First-principles data

r²SCAN+rVV10 predicts that C₁₃H₁₃N₃O₄ (No. 7) has a b-axis electron effective mass of 9.2 m0 and an effective electron mass at 7° to the c direction of 12 m0.

r²SCAN+U+rVV10 predicts that Li2MnSnBr6 (R3) has an electron effective mass in the ab plane of 2.9 m0 and a me*[001] of 2.9 m0.

r²SCAN+rVV10 predicts that CdSb2Se4 (C2/m) has a b-axis electron effective mass of 0.15 m0, an electron effective mass at 9° from [101] of 0.27 m0 and an electron effective mass at 24° from [101̄] of 0.31 m0.

r²SCAN+rVV10 gives RhI₃ (rhodium(III) iodide) (No. 148) an electron effective mass in the ab plane of 2.8 m0 and a me*[001] of 1.4 m0.

r²SCAN predicts that Cd2ScSbO6 (R3) has an electron effective mass in the ab plane of 0.31 m0 and a me*[001] of 0.34 m0.

r²SCAN+rVV10 gives BiInCl₄ (No. 15) an effective electron mass at 2° to the a direction of 0.73 m0, a b-axis electron effective mass of 0.76 m0 and a me* at 2° from the ab-plane normal of 3.5 m0.

r²SCAN+rVV10 gives GeBr₂F₁₀ (No. 14) an electron effective mass at 4° from [101̄] of 2.1 m0, a b-axis electron effective mass of 2.3 m0 and an electron effective mass at 19° from [101] of 2.9 m0.

r²SCAN+rVV10 gives Sc₃SeI₄Cl₃ (No. 156) an electron effective mass in the ab plane of 1.3 m0.

r²SCAN+rVV10 predicts that C8H4Cl2N2 (C2/c) has a me* at 9° from the ab-plane normal of 2.8 m0, an effective electron mass at 9° to the a direction of 3.2 m0 and a b-axis electron effective mass of 40 m0.

r²SCAN predicts that YInGa₂S₆ (No. 15) has an electron effective mass at 4° from [101̄] of 0.27 m0, a me* at 22° from the ab-plane normal of 0.34 m0 and a b-axis electron effective mass of 0.38 m0.

r²SCAN+rVV10 gives C₁₈H₁₂Br₂S₄ (No. 14) an electron effective mass along the a axis of 1.5 m0, a b-axis electron effective mass of 2.3 m0 and an out-of-plane (⊥ ab) electron effective mass m* of 6.0 m0.

r²SCAN gives KCu₇S₄ (No. 1) a me* at 21° from the ab-plane normal of 0.28 m0, an electron effective mass at 21° from [11̄0] of 0.41 m0 and an effective electron mass at 19° to the a direction of 0.60 m0.

r²SCAN+rVV10 gives C11H7ClN4O (P-1) an effective electron mass at 6° to the a direction of 2.5 m0, a conduction-band effective mass at 21° to the b direction of 24 m0 and a me* at 15° from the ab-plane normal of 41 m0.

r²SCAN+U+rVV10 gives KVBr3 (P63/mmc) an electron effective mass in the ab plane of 3.2 m0 and a me*[001] of 19 m0.

r²SCAN predicts that GdBi₃V₄O₁₆ (No. 21) has an electron effective mass along the a axis of 0.83 m0 and a b-axis electron effective mass of 6.9 m0.

r²SCAN predicts that Li2V2Se3S (P3m1) has an electron effective mass in the ab plane of 1.5 m0.

r²SCAN+U predicts that Ruddlesden–Popper SrTb₂Fe₂O₇ has an electron effective mass in the ab plane of 13 m0 and a me*[001] of 19 m0.

r²SCAN+rVV10 predicts that BaSr2As4 (Fdd2) has an electron effective mass along the a axis of 0.24 m0, a me*[001] of 1.3 m0 and a b-axis electron effective mass of 1.4 m0.

r²SCAN predicts that Na2PdH4 (I4/mmm) has an electron effective mass in the ab plane of 0.39 m0 and a me*[001] of 0.64 m0.

r²SCAN+rVV10 predicts that Ba₃Zr₂Se₇ (No. 139) has an electron effective mass in the ab plane of 0.17 m0.

r²SCAN+U predicts that Sr₃Co₂WO₉ (No. 12) has an effective electron mass at 6° to the a* axis of 1.6 m0, an effective electron mass at 6° to the c direction of 3.4 m0 and a b-axis electron effective mass of 6.2 m0.

r²SCAN predicts that Gd₅O₄(SeO₃)₂Cl₃ (No. 12) has a b-axis electron effective mass of 3.1 m0 and an effective electron mass at 19° to the a* axis of 32 m0.

r²SCAN+rVV10 gives Rb2NbPdS4 (Fddd) an electron effective mass along the a axis of 1.6 m0, a me*[001] of 3.3 m0 and a b-axis electron effective mass of 3.4 m0.

r²SCAN+rVV10 gives C₂₂H₄₀N₄ (No. 2) an electron effective mass along the a axis of 3.9 m0.